DFT results

Crystal, Symmetry, Theory, Result
CrHf3Se8, R-3m, r2SCAN+rVV10, K_0 34 GPa
Cu4AgAu, F-43m, r2SCAN meta-GGA, PDOS(E_F) of copper 3d orbitals per eV per atom of Cu 0.11; PDOS(E_F) of silver 4d orbitals per eV per atom of Ag 0.048; PDOS(E_F) of gold 5d orbitals per eV per atom of Au 0.085
K2SrZnBi2, Pmc2_1, r2SCAN+rVV10, L* value 71; CIELAB red-green coordinate a* -1; b* value 2; metric chroma C*_ab 2
La2HfCo, Pnma, r2SCAN meta-GGA, Drude plasma energy ħΩ_p 1.95 eV; rms Fermi velocity ⟨v_F²⟩^(1/2) 1.88 ×10⁵ m/s; ρλ 26.4 ×10⁻¹⁶ Ω m²; min. plasma freq. 1.80 eV; maximum plasma frequency 2.17 eV; product of resistivity and electron mean free path along the most favourable axis 22.5 ×10⁻¹⁶ Ω m²